According to r2SCAN, Au3Ga2Bi (Pmmn) has a resistivity × MFP, worst axis of 21.6 ×10⁻¹⁶ Ω m².
At the r²SCAN+U level, Ca₂VO₃ (P-3m1) shows a splitting between the top valence band and the next same-spin band of 0.00 eV.
At the r²SCAN+rVV10 level, C30H28N2NiS4 (P-1) shows a mean net atomic charge of N from Bader analysis of -1.26 e, a mean net atomic charge of H from Bader analysis of 0.05 e, a mean net atomic charge of Ni from Bader analysis of 0.56 e, a mean net atomic charge of C from Bader analysis of 0.03 e and a mean net atomic charge of S from Bader analysis of -0.09 e.
At the r2SCAN level, filled skutterudite GdFe₄P₁₂ shows a number of electrons in occupied 5d states per Gd atom of 2.3, a centre of gravity of the occupied Gd 5d states with respect to the Fermi energy of -4.40 eV, a number of electrons in occupied 4f states per Gd atom of 7.1, a centre of gravity of the occupied Gd 4f states with respect to the Fermi energy of -5.05 eV, a number of electrons in occupied 3d states per Fe atom of 7.1 and a centre of gravity of the occupied Fe 3d states with respect to the Fermi energy of -1.45 eV.
At the r2SCAN level, Sc₆NiBi₂ (P-62m) shows an unscreened Drude plasma energy of 2.12 eV, a lowest of the three principal unscreened plasma energies of 1.45 eV, an energy of the lowest plasmon mode of 14.28 eV, a solar energy absorption of an opaque layer of 53 %, a T_vis of a 10 nm film of 33 % and an energy width ΔE of the hyperbolic window of 0.00 eV.
At the r2SCAN level, alpha-copper(II) molybdate (P-1) shows a mean net atomic charge of Cu from Bader analysis of 1.33 e, a mean net atomic charge of Mo from Bader analysis of 2.73 e and a mean net atomic charge of O from Bader analysis of -1.02 e.
According to r2SCAN, Ga-1212 (Sr₂YCu₂GaO₇) has a pressure coefficient of the band gap dE_g/dP of 0.9 meV/GPa, a computed change in band gap per unit volumetric strain of -0.11 eV, a computed rate of change of the minimum vertical gap with the natural logarithm of volume of -0.40 eV, a fractional change in magnetic moment per fractional change in volume of 0.22 and a bulk modulus under hydrostatic loading of 124 GPa.
According to r²SCAN+rVV10, ZrI₂Cl (Amm2) has an electron effective mass along [001] of 0.88 m_e, a me* along b of 1.4 m_e and an electron effective mass me* along the a direction of 5.4 m_e.
At the r²SCAN+rVV10 shifted to the HSE06 gap level, CuIn₂Se₃I (Cm) shows a computed absorption onset relative to the band gap of 0.09 eV, a photon energy hν at the 10 per micron onset of direct absorption of 2.28 eV, a direct contribution to the absorption coefficient at 589 nm of 6.3 per μm and a η_max of an ideal 0.5 μm thick solar cell (direct transitions only) of 30.4 %.
At the r²SCAN+U level, CoRuIr2O8 (Cmmm) shows a magnitude of the Ru quadrupole coupling constant of 124 MHz and a highest-frequency Ru NQR line of 36.1 MHz.
According to r2SCAN, Sc₂TiNiCu₂Al₃ (Amm2) has an Im ε_inter at ħω = 3 eV of 14 and an Im ε_inter at ħω = 5 eV of 8.9.
According to r2SCAN, Zr₃Ni₂AuAl₃ (P-62m) has a computed band gap with SOC of 0.00 eV.